With CHGNet 0.3.0 (machine-learned potential), we obtain for δ-Al3Pd2 in P-3m1, No. 164 (ε_[1-100] = +2%, uniaxial) a V/N of 16.3 Å3/atom.